Compound & Space group & System & Functional & Remark & Result \\
\hline
tetragonal VMo2B2 & P4/mbm, No. 127 & - & DFT (r2SCAN) & - & formation energy per atom -0.62 eV atom⁻¹ \\
tetragonal Rb2NiH4 & I4/mmm, No. 139 & (100) surface plane, 8.8 Å thick film & hybrid DFT (HSE06) & - & ionization potential 4.44 eV \\
orthorhombic ordered Hf1.5Ti1.5In & Pmm2, No. 25 & - & DFT (PBEsol) & - & DOS near EF (about ±0.4 eV) 1.005 states/eV per atom \\
orthorhombic MgW2O6 & Pmn2_1, No. 31 & point defect Sr(Mg), 1 of 4 replaced & hybrid DFT (HSE06) & - & substitution energy E_sub -1.45 eV \\
Fe3Al5 & P4/mmm & neutral Al vacancy (site 3 of 3), 32-atom cell & DFT (PBEsol) & doubtful: the result may have an error that comes from the set-up or the analysis & average outward breathing displacement of the defect's nearest neighbours -0.036 Å \\
monoclinic ZrNbNO3 & P2_1, No. 4 & (100) surface plane, 5.0 Å thick film & OFR2 & - & EA 4.29 eV \\
triclinic ordered Ta0.5Nb0.5As0.25P1.75 & P1, No. 1 & - & HISS & - & volume 15.9 A^3/atom \\
cubic ordered Mg2Si0.75Ge0.25 & Pm-3m, No. 221 & - & GW (G₀W₀@HSE06) & - & calculated bandgap energy 0.51 eV \\
tetragonal Sr2Au4AgSn3 & P-4m2, No. 115 & point defect Sr(Sn)⁰ (5-fold site), 30-atom host supercell & r²SCAN+SOC & - & DOS near EF (about ±0.4 eV) 0.346 states/eV per atom \\
tetragonal V4W5 & I4/mmm, No. 139 & (100) surface plane, 9.2 Å thick film & vdW-DF & - & calculated bandgap energy 0.00 eV \\
tetragonal ordered Ta0.8Nb0.2Ir & P4/mmm, No. 123 & - & DFT (PBEsol) & - & formation energy per atom -0.58 eV atom⁻¹ \\
tetragonal Hf3Si2 & P4/mbm, No. 127 & (101) surface plane, 9.6 Å thick film & DFT (r2SCAN) & - & DOS near EF (about ±0.2 eV) 0.729 states/eV per atom \\
orthorhombic ZnSbI & Cmcm, No. 63 & 2D slab, 1 layer thick & PET-OMAD-S+D3(BJ) (machine-learned potential) & - & cleaving energy 0.39 J/m² \\
rhombohedral CaCuZnAl & R3m, No. 160 & (11-20) surface plane, 8.5 Å thick film & DFT (r2SCAN) & - & DOS near EF (about ±0.2 eV) 0.457 states/eV per atom \\
tetragonal W2Ir9Ni & P4/mmm, No. 123 & point defect V(W)⁰, 48-atom host supercell, chemical potentials taken from the elemental phases & PET-OMat-S (machine-learned potential) & - & E_form 3.05 eV \\
cubic Ba2AlSbO6 & Fm-3m, No. 225 & point defect Zn(Al), 1 of 4 replaced & DFT (r2SCAN) & - & substitution energy E_sub 5.45 eV \\